Calculated properties

| Formula | System | Functional | Remark | Result |
|---|---|---|---|---|
| non-crystalline Y2O3 | one N2 molecule, at one cell's lowest site, centred 1.73 Å from the nearest atom of the undisturbed glass, closest contact N to O 2.33 Å, at rest | r²SCAN+rVV10 | a learned potential made the glass; bonds of the glass change | Bader charge of the molecule -0.23 e; bond length in the molecule 1.121 Å; largest displacement of an atom of the glass 1.24 Å; strain energy of the glass 0.43 eV; strain energy that stays once the gas is removed 0.05 eV |
| non-crystalline Hf2Si2O5N2 | one triplet O2 molecule, at one cell's bottleneck, in a ring of 6 Si, 4 N and 2 O atoms, centred 2.14 Å from the nearest atom of the undisturbed glass, closest contact O to O 2.30 Å, at the transition state | r²SCAN+rVV10 | a learned potential made the glass; the search can miss sites where the gas takes an electron or reacts; for the intact gas, which may also react with the glass | Bader charge of the molecule -0.14 e; share of the free molecule's spin that stays on it 0.93; bond length in the molecule 1.228 Å; largest displacement of an atom of the glass 0.28 Å; strain energy of the glass 0.47 eV |
| amorphous GeS2 | one NH3 molecule, at one cell's bottleneck, centred 2.67 Å from the nearest atom of the undisturbed glass, closest contact H to S 2.60 Å, at the transition state | r²SCAN+rVV10 | a learned potential made the glass; one of the path's saddles is unconfirmed, so the barrier may be too low; a lower path may be missing | Bader charge of the molecule 0.01 e; longest bond length in the molecule 1.021 Å; largest displacement of an atom of the glass 0.68 Å; strain energy of the glass 0.20 eV |
| non-crystalline TiSi2O6 | one Cl2 molecule, at one cell's bottleneck, in a ring of 2 Ti, 4 Si and 6 O atoms, centred 2.27 Å from the nearest atom of the undisturbed glass, closest contact Cl to O 2.69 Å, at the transition state | r²SCAN+rVV10 | a learned potential made the glass; bonds of the glass change; for the intact gas, which may also react with the glass | Bader charge of the molecule 0.02 e; bond length in the molecule 1.985 Å; largest displacement of an atom of the glass 0.95 Å; strain energy of the glass 0.89 eV |